Q: What does PBEsol on HSE06 geometries give for the calcium-vacancy pair (Ca_{Ga}–V_{O}) in beta-gallium oxide in C2/m, no. 12 (charge +2, spin 1/2, on the Ga site with 4 O at a mean 1.84 Å and the O site with 3 Ga at a mean 1.91 Å, about C1 symmetry, nucleus: Ga with 4 O at 1.82 to 1.85 Å, 3.33 Å from the atom with the most spin)?
A: The C_Q(⁶⁹Ga) is 17.3 MHz and the Voronoi spin population of the atom is -0.001 electrons.

Task: estimate the DFT (r2SCAN) result for an undercoordinated Si site (one dangling bond, three bonds to O) occupied by Al instead of Si near the interface of SiO₂ on {0001}-oriented 4H-SiC (4.6 Å deep in amorphous SiO₂ measured from interface 1, SiO₂ on the (0001) Si face of 4H-SiC) (remark: one site in one model; shallow levels aren't counted).
Answer: stable charge state q for all Fermi levels in the 4H-SiC gap 0.00 e

Task: estimate the r²SCAN molecular dynamics result for the recoil ejection of AlBr2 from the surface of initially bare Al(111), then modified (added Br: 4.8 per nm²) (kick along the outward normal to the group AlBr2 as a whole, which has 1 Al-Al and 1 Al-Br bonds to the surface and whose Al lies 0.98 Å below the highest atom, 0.83 nm² cell at 0 K, one trajectory after a recoil of 4.764 eV, the departing fragment being the kicked atoms with any ligands that hung on them, less any that have broken away).
Answer: vertical rise of the escaping fragment at 268.88 fs 3.51 angstrom and vertical rise of the escaping fragment at 413.02 fs 4.00 angstrom

Task: estimate the ωB97M-V/C-PCM//B3LYP-D4 result for the aqueous cleavage of the Sn-O bond of Sn(CH3)(OH)2-OSn(OH)2CH3 (a cluster model of a tin-oxo resist) by Cl⁻ (explicit solvation by 3 further H2O, 1 mol dm⁻³ etchant, mechanism in which the metal first coordinates the new ligand) (remark: this method missed its lab check; the metal has fewer neighbors than in many solids, so may react far more easily than its film; the metal may hold too few waters; ωB97M-V's barriers on metals are below measured ones; forms with a further bridge, which can be much lower, were left out).
Answer: Gibbs free energy barrier at 25 °C (largest rise from the reactants or any preceding minimum) 31.4 kJ mol⁻¹ and log10 k (Eyring, per bond, k in s⁻¹, 25 °C, 1 M etchant) 7.3

Q: What does hybrid DFT (HSE06) give for the silicon-tungsten pair (Si_{Hf}–W_{Hf}) in monoclinic hafnium oxide (charge -1, spin 1/2, about C1 symmetry, nucleus: Hf with 7 O at 2.05 to 2.26 Å, 3.37 Å from the atom with the most spin) (remark: hardly checked against measurements for such a metal; may be spin-contaminated; the isotropic part lacks core polarization)?
A: The hafnium-177 hyperfine interaction tensor eigenvalue closest to zero is 25.1 MHz, the intermediate-magnitude principal value of the ¹⁷⁷Hf hyperfine tensor is 26.6 MHz and the ¹⁷⁷Hf A-tensor eigenvalue of largest magnitude is 27.9 MHz.

Q: What does harmonic transition-state theory on optB88-vdW//rev-vdW-DF2 give for the reaction Ir(CH2CHCH2)(CO)3* → Ir(CH2CHCH2)(CO)2* + CO* on Ir(211) precovered with 2.2 CH2CHCH2 per nm² (1.82 nm² cell) (remark: the same calculation in rev-vdW-DF2 missed its lab check on clean surfaces' barriers; it may split as it lands; may be too fast, as any rise to the separated fragments isn't counted)?
A: The base-10 logarithm of the forward reaction rate constant in s⁻¹ at 200 °C is 8.4, the base-10 logarithm of the forward reaction rate constant in s⁻¹ at 300 °C is 8.9 and the base-10 logarithm of the forward reaction rate constant in s⁻¹ at 400 °C is 9.3.

Q: What does LAK on r²SCAN geometries give for an O atom (bonded to 2 In and 1 Ga; to 1 In and 2 Ga without the defect; 2.04 Å from the defect) at an O vacancy (charge +2; the missing O was bonded to 4 In; nearest metals In at 2.0 Å, In at 2.3 Å, In at 2.3 Å, In at 2.4 Å and Ga at 3.8 Å) in amorphous phase of In-Ga-Zn-O with 2:3:1 cation stoichiometry (remark: such values missed their lab check; a learned potential made the glass; includes a lasting rearrangement of the glass)?
A: The oxygen-17 quadrupolar coupling C_Q is 4.07 MHz.

Task: estimate the r²SCAN+rVV10 result for a surface O atom (bonded to 2 H and Al; donating an H bond to O; 0.1 Å below the adsorbate-free surface's top heavy atom) beside intact adsorbed aniline on hydroxylated α-Al₂O₃(0001) surface with 5.1 terminal and 5.1 bridging OH groups per nm² (surface coverage 0.73 nm⁻²) (remark: at best metastable, as a reacted form is lower; a bond of the surface opens).
Answer: minimum O–H bond length 0.97 angstrom, longest O–H bond 1.01 angstrom, internuclear distance of the oxygen-aluminum bond 2.02 angstrom and H···O hydrogen-bond length (as donor) 1.69 angstrom

Task: estimate the LAK on r²SCAN geometries result for a Ga atom (bonded to 4 O; 3.55 Å from the defect) at an O vacancy holding one H (charge +1; as H on metal; the missing O was bonded to 2 Ga and 1 Zn; nearest metals Ga at 1.7 Å, Zn at 2.0 Å, Ga at 2.5 Å, Zn at 2.9 Å and Ga at 3.1 Å) in amorphous gallium-zinc oxide (2:1 Ga:Zn) (remark: such values missed their lab check; a learned potential made the glass; includes a lasting rearrangement of the glass).
Answer: ⁷¹Ga quadrupole coupling C_Q (eQV_zz/h) 10.9 MHz

Task: estimate the optB88-vdW//rev-vdW-DF2 result for the reaction 1/2 [Cu(Me-amd)]2(g) + 1/2 B2H6(g) → Cu(s) + BH2N(C(CH3)(NCH3))(CH3)(g) + 1/2 H2(g) (Me-amd: N,N'-dimethylacetamidinate) (remark: this method missed its lab check, putting depositions too far uphill).
Answer: electronic energy change of the reaction, ΔE -1.06 eV, reaction free energy at 200 °C with each gas at 1 bar -1.50 eV, reaction free energy at 300 °C with each gas at 1 bar -1.58 eV and reaction free energy at 400 °C with each gas at 1 bar -1.66 eV

Q: What does DFT (r2SCAN) give for the oxygen-oxygen pair (O_{P}–O_{P}) in gallium phosphide (GaP) (charge -2, atom: O with 3 Ga at 1.94 to 1.99 Å, part of the defect)?
A: The QTAIM atomic charge of O in the ground state is -1.16 e.

Q: What does optB86b-vdW give for a parallel bilayer of MgCl2 on PtSe2 in AbC AbC stacking (sites lettered from the bottom, anions in capitals, strained to a common lattice) (remark: not checked against measurements; sensitive to the choice of valence shells)?
A: The perpendicular distance between facing atomic planes of neighbouring layers is 3.147 angstrom.

Task: estimate the harmonic transition-state theory on r²SCAN+rVV10//rev-vdW-DF2 result for the reaction HCOOH* → HCO* + OH* on Ru(0001) precovered with 0.6 cymene per nm² (1.59 nm² cell, cymene: p-cymene) (remark: the same calculation in rev-vdW-DF2 missed its lab check on clean surfaces' barriers; an adsorbed state may be short-lived).
Answer: log10 k_b (s⁻¹ per site, unit coverages) at 300 °C 5.0

Task: estimate the G0W0@ωB97X-D3(BJ)//ωB97X-D3(BJ) result for gaseous HCS (name: thioformyl radical) (remark: not checked against measurements).
Answer: binding energy of the occupied level numbered 7 from the HOMO, degenerate sets counted once 18.9 eV, binding energy of the occupied level numbered 8 from the HOMO, degenerate sets counted once 19.6 eV and binding energy of the occupied level numbered 9 from the HOMO, degenerate sets counted once 25.2 eV

Task: estimate the r²SCAN + one-dimensional multiphonon theory with HSE06 coupling result for the vacancy-hydrogen pair (V_{O}–Hᵢ) in alpha-quartz silica in P3₂21, no. 154 (overall spin moment 0 μB when the defect charge is +1, 1 μB when it is 0) (remark: one charge is never the lowest (negative U); one vibration describes it poorly; from an extrapolated curve; such values missed their lab check badly, and real capture can be far faster).
Answer: electron capture cross section by direct multiphonon emission at 300 K for the defect in charge state +1 1.4e-14 cm²

Task: estimate the RPBE on r²SCAN geometries result for interstitial Os in Mo3Si in Pm-3n (remark: not checked against measurements; a lower, disordered structure isn't counted; it pushes an atom of Si off its site).
Answer: Os defect formation energy (reference: elemental bulk Os) 6.45 eV

Q: What does G0W0@ωB97X-D3(BJ)//ωB97X-D3(BJ) give for gaseous BH(iPr)2 (name: diisopropylborane)?
A: The binding energy of the occupied level numbered 1 from the HOMO, degenerate sets counted once is 10.3 eV, the binding energy of the occupied level numbered 2 from the HOMO, degenerate sets counted once is 10.8 eV, the binding energy of the occupied level numbered 3 from the HOMO, degenerate sets counted once is 12.1 eV, the binding energy of the occupied level numbered 4 from the HOMO, degenerate sets counted once is 12.5 eV, the binding energy of the occupied level numbered 5 from the HOMO, degenerate sets counted once is 13.5 eV and the binding energy of the occupied level numbered 6 from the HOMO, degenerate sets counted once is 13.7 eV.

Task: estimate the DFT (r2SCAN) result for the silicon-hydrogen pair (Si_{Zn}–Hᵢ) in zinc oxide (ZnO) (overall spin moment 1 μB when the defect charge is +2, 0 μB when it is +1) (remark: one charge is never the lowest (negative U); the pair isn't bound at some charges; from an extrapolated curve; such barriers missed their lab check, and real ones can be far lower).
Answer: Marcus barrier height for electron trapping at the defect with charge +2 0.00 eV and Marcus activation energy for hole capture by the defect in charge state +1 0.11 eV

Q: What does PBEsol on HSE06 geometries give for the aluminum-carbon pair (Al_{C}–Cᵢ) in cubic diamond (carbon) (charge -2, spin 1/2, about Cs symmetry, nucleus: C with 3 C at 1.32 to 1.40 Å, part of the defect and with the most spin)?
A: The isotropic HFCC for ¹³C is 48.3 MHz, the b(¹³C) (where A∥ = a + 2b) is 70.8 MHz and the Voronoi spin population of the atom is 0.593 electrons.

Q: What does rev-vdW-DF2 give for the reaction 7/2 [AlCl3]2(g) + ZrF4(g) + 21/2 H2(g) → ZrAl3(s) + 4 AlF(g) + 21 HCl(g) (remark: this method missed its lab check, putting depositions too far uphill)?
A: The electronic energy change of the reaction, ΔE is 30.06 eV, the reaction free energy at 200 °C with each gas at 1 bar is 22.61 eV, the reaction free energy at 300 °C with each gas at 1 bar is 21.10 eV and the reaction free energy at 400 °C with each gas at 1 bar is 19.62 eV.

Q: What does r²SCAN+rVV10 on rev-vdW-DF2 geometries give for an ordered monolayer of the alkene C13H24 (Si-H* + R-CH=CH2 → Si-CH2CH2R*, R = undec-10-enyl) on H–Si(111) (one H on each surface Si) (Γ = 3.91 molecules nm⁻², 2/cell) (remark: not checked against measurements)?
A: The average reaction energy per adsorbate (uncoated surface and gas as reference, negative = favourable) is -2.33 eV.

Q: What does r²SCAN + Landauer transport give for the Sc-decorated Σ9 (221)[11̄0] symmetric tilt grain boundary in bcc Mo (occupying Mo lattice sites, 3.36 solutes per nm²) (remark: this method missed its lab check on pure metals' clean boundaries; may not be converged)?
A: The ΔRA relative to the clean boundary is 0.147 fΩ m², the specific resistance is 1.04 fΩ m², the mean electron reflectivity is 55.5 % and the ballistic Landauer conductance per unit area is 0.5329 ×10¹⁵ S/m².

Task: estimate the ωB97M-V//ωB97X-D3(BJ) result for the reactant complex of the gas-phase abstraction Rh(MeCp)(chd) + F → Rh(cyclo[CH2CHCHCHCHCH])(MeCp) + HF (doublet; chd: 1,3-cyclohexadiene) (remark: not checked against measurements).
Answer: enthalpy minus the summed enthalpies of the isolated reactants, all at 298 K -243.5 kJ mol⁻¹

Task: estimate the DFT (r2SCAN) result for an O atom (bonded to 4 In; 3.55 Å from the defect) at an O vacancy (charge +2; the missing O was bonded to 3 In and 1 Zn; nearest metals In at 2.2 Å, In at 2.3 Å, Zn at 2.7 Å, In at 2.7 Å and In at 3.4 Å) in amorphous indium-zinc oxide (5:1 In:Zn) (remark: not checked against measurements; a learned potential made the glass; without the cell's charged background, about 0.2 eV higher per unit of positive charge; with the core hole its sign may differ).
Answer: ΔE_B(O 1s, initial state) with respect to the pristine-film O average 0.47 eV and ΔE_B(O 1s, initial state) with respect to the same site in the defect-free cell -0.22 eV